Calculated properties

Zr$_3$Se$_4$Te$_2$, sheet by DFT-r2SCAN -> E$_{vac}$ − E$_{CBM}$ 5.0 eV